DFT results

According to PET-OMAD-S (machine-learned potential), RhTa in Pmma, no. 51 has a lowest optical phonon at the zone centre (negative if imaginary) of 56.22 cm⁻¹.

According to GGA-PBEsol, AlGaInSc in Pmmm, no. 47 has a density of states within about 0.2 eV of the Fermi level of 0.428 states/eV per atom, a shear modulus (Hill average) of 42.95 GPa, a Young's modulus (Hill average) of 109.0 GPa, a Poisson's ratio (Hill average) of 0.269, a longitudinal speed of sound in a polycrystal of 4.853 km/s and a transverse speed of sound in a polycrystal of 2.729 km/s.

At the r²SCAN level, BaCu3O4 in Cmmm (+3% uniaxial strain along [001]) shows a mean transverse strain of -0.244 %.

At the PET-OMat-S (machine-learned potential) level, Mg$_3$PtSi$_2$Y$_3$ in P$\bar{6}$2m, no. 189 (remark: without LO-TO splitting) shows a highest zone-center phonon frequency of 308 cm-1.

At the HSE level, BeGeNa$_2$S$_4$ in I$\bar{4}$, no. 82 shows a calculated band gap of 4.0 eV.

At the LDA level, AgIr$_2$Sc$_3$ in P4/mmm, no. 123 shows a volume of 17 Å³/atom.

According to GAM, Rb2CdZnF6 in Fm-3m has a bulk modulus of 62 GPa.

At the r²SCAN level, AlAs$_3$Ga$_3$Sb in R3m, no. 160 (remark: without LO-TO splitting) shows a highest zone-center phonon frequency of 341 cm-1.

At the PBEsol+SOC level, AgAl$_7$ in Fm$\bar{3}$m, no. 225 shows a density of states within about 0.2 eV of the Fermi level of 0.304 states/eV per atom.

According to r²SCAN, HfMoN$_3$Zr in P6$_3$mc, no. 186 has a lattice constant a of 3.050 Å, a lattice constant c of 16.64 Å, a density of 10.10 g/cm³ and a mean distance to the nearest neighbour of 2.205 Å.

At the HSE03+SOC level, HfTiCSb in P-6m2 shows a calculated band gap of 0.0 eV.

According to GGA-PBEsol, BaCaSe$_2$ in P6$_3$/mmc, no. 194 has a static dielectric constant of 12.